At the RPBE//PBE0-D3(BJ) level, the gas-phase reaction Al(CH3CH(CH3)O)Cl2 → AlCl2 + CH3CH(CH3)O (remark: not checked against measurements) shows a heat of reaction, ΔH, at 298 K of 400.5 kJ/mol.
At the LAK level, an extra O atom at an interstitial site in a stack of monoclinic HfO$_2$(010) between W(110) electrodes (at interface 1, 1.7 Å away from the last atomic plane of the electrode, 9.4×10¹³ cm⁻²) (remark: one site in one model) shows an electron transfer to the electrode from the defect (QTAIM/Bader), number of electrons of -1.02 and a charge state of the O atom by Bader charge partitioning of -1.36 e.
At the PBEsol on HSE06 geometries level, gallium on the zinc site complexed with zinc on the gallium site (Ga$_\text{Zn}$–Zn$_\text{Ga}$) in monoclinic InGaZnO$_4$ (space group P2/m) (Ga and Zn ordered in rows, charge +1, spin 1/2, about C1 symmetry, nucleus: Zn with 4 O at 1.93 to 2.05 Å, part of the defect, 2.49 Å from the atom with the most spin) shows a ⁶⁷Zn electric quadrupole coupling e²qQ/h of 9.24 MHz and a N↑ − N↓ in the atom's Voronoi cell of 0.031 electrons.
According to scalar-relativistic MP2, a pair of neutral Zr and Xe atoms in vacuum (most stable electronic state found within the spin-unrestricted approach) (remark: unlike r2SCAN's) has a number of spin-up minus spin-down electrons with the atoms 1.6 Å apart of 2, a number of spin-up minus spin-down electrons with the atoms 2.2 Å apart of 2, a number of spin-up minus spin-down electrons with the atoms 2.4 Å apart of 2, a number of spin-up minus spin-down electrons with the atoms 2.6 Å apart of 2, a number of spin-up minus spin-down electrons with the atoms 2.8 Å apart of 2 and a number of spin-up minus spin-down electrons with the atoms 3 Å apart of 2.